Simulation summary

K<sub>2</sub>Be(SO<sub>4</sub>)<sub>2</sub>·2H<sub>2</sub>O (space group No. 14); r²SCAN shifted to the HSE06 gap; n<sub>∞</sub>: 1.50; ε<sub>inf</sub>: 2.25; n(589 nm): 1.51; long-wavelength Δn: 0.008; birefringence value (Δn) at λ = 589 nm: 0.009; V<sub>d</sub>: 89
BaPd4In6 (space group P-6m2); r2SCAN; bulk modulus K: 86 GPa
Ag<sub>2</sub>AuBaMg<sub>4</sub> (space group No. 166); r2SCAN; imaginary dielectric function ε<sub>2</sub> (interband only) at 3 eV: 5.1; imaginary dielectric function ε<sub>2</sub> (interband only) at 5 eV: 2.8
Al<sub>9</sub>La<sub>3</sub>Rh<sub>2</sub> (space group No. 71); r2SCAN; Re(ε) at 633 nm: 0.75; imaginary part of the dielectric constant at a wavelength of 633 nm: 25
ν-BDyO<sub>3</sub>; r2SCAN; electron effective mass for density of states calculations: 4.3 mₑ; effective density of states in the conduction band at 300 K: 2.2e+20 per cm³; energy offset of the second conduction band from the first: 0.19 eV; hole eff. mass: 2.5 mₑ; density-of-states mass m<sub>d</sub>* for holes: 3.2 mₑ; N<sub>v</sub> at 300 K: 1.4e+20 per cm³
Pr2BiO2 (space group I4/mmm); r2SCAN; Bi-site V<sub>zz</sub>: -82.4 ×10²¹ V/m²; electric field gradient asymmetry η at the bismuth nucleus: 0.00; modulus of the bismuth nuclear quadrupole coupling e²Qq/h: 841 MHz; highest nuclear quadrupole resonance frequency of bismuth: 140 MHz; O-site V<sub>zz</sub>: 0.85 ×10²¹ V/m²; electric field gradient asymmetry η at the oxygen nucleus: 0.00
CaMg<sub>3</sub> (space group No. 194); r2SCAN; shortest Mg–Mg bond length: 3.24 Å; minimum Ca–Mg interatomic distance: 3.36 Å
NaTbP2S6 (space group P-1); r2SCAN; mean Bader effective charge Q<sub>B</sub> of Na: 0.89 e; mean Bader effective charge Q<sub>B</sub> of Tb: 1.99 e; mean Bader effective charge Q<sub>B</sub> of P: 1.37 e; mean Bader effective charge Q<sub>B</sub> of S: -0.94 e
AgPd(SO4)2 (space group P-1); r2SCAN; magnetization M: 0.00 μ_B/atom
NbO<sub>3</sub>Sr (space group No. 74); r2SCAN; Fermi-level DOS projected onto Sr 4d orbitals (per eV per Sr atom): 0.042; Fermi-level DOS projected onto Nb 4d orbitals (per eV per Nb atom): 1.00; Fermi-level DOS projected onto O 2p orbitals (per eV per O atom): 0.055
Ni<sub>6</sub>PdV (space group No. 123); r2SCAN; optical reflectivity R at 450 nm: 70 %; optical reflectivity R at 550 nm: 72 %; optical reflectivity R at 633 nm: 73 %; optical reflectivity R at 650 nm: 73 %
IrRhSb<sub>6</sub> (space group No. 12); r²SCAN+rVV10; minimum Ir–Sb interatomic distance: 2.62 Å; minimum Rh–Sb interatomic distance: 2.62 Å
Ga<sub>3</sub>RhV<sub>12</sub> (space group No. 47); r2SCAN; plasma frequency ω<sub>p</sub>: 1.89 eV; rms Fermi velocity ⟨v_F²⟩^(1/2): 1.29 ×10⁵ m/s; interconnect figure of merit ρλ: 19.8 ×10⁻¹⁶ Ω m²; ħω_p,min: 1.82 eV; maximum plasma frequency: 1.95 eV; ρλ product along the best axis: 19.1 ×10⁻¹⁶ Ω m²
CdGe<sub>2</sub>Yb<sub>2</sub> (space group No. 127); r2SCAN; Ge 4s orbital occupancy per atom: 1.3; Ge 4s-band center vs. E<sub>F</sub> (occupied states): -8.56 eV; Ge 4p orbital occupancy per atom: 3.0; Ge 4p-band center vs. E<sub>F</sub> (occupied states): -2.52 eV
CHfTi (space group No. 156); r2SCAN; Hf-site V<sub>zz</sub>: 4.28 ×10²¹ V/m²; electric field gradient asymmetry η at the hafnium nucleus: 0.00; modulus of the hafnium nuclear quadrupole coupling e²Qq/h: 349 MHz; highest nuclear quadrupole resonance frequency of hafnium: 74.7 MHz; Ti-site V<sub>zz</sub>: 0.61 ×10²¹ V/m²; electric field gradient asymmetry η at the titanium nucleus: 0.00
Cs<sub>3</sub>NpTe<sub>6</sub>Y<sub>2</sub> (space group No. 12); r²SCAN+rVV10; mean Bader effective charge Q<sub>B</sub> of Cs: 0.75 e; mean Bader effective charge Q<sub>B</sub> of Y: 1.89 e; mean Bader effective charge Q<sub>B</sub> of Np: 1.69 e; mean Bader effective charge Q<sub>B</sub> of Te: -1.29 e